First-principles data

Task: estimate the DFT (r2SCAN) result for KTiF2Cl2 (space group P4/mmm) (remark: doubtful: the run may have ended in a false, metastable or unconverged electronic or spin state).
Answer: N(E) within ~0.4 eV of EF 0.359 states/eV per atom

Task: estimate the SevenNet-0+D3(BJ) (machine-learned potential) result for SrCaAl2Si2O8F2 (space group C2).
Answer: θD from the mean sound velocity 585.6 K

Task: estimate the LDA (VWN) result for ZrNi2Si2 (space group I4/mmm) (uniaxial strain ∥ [001]: +0.75%).
Answer: N(E) within ~0.2 eV of EF 0.596 states/eV per atom

Task: estimate the DFT-PBEsol result for Pb3HgS2Se2 (space group R3m).
Answer: ΔHf -0.42 eV atom⁻¹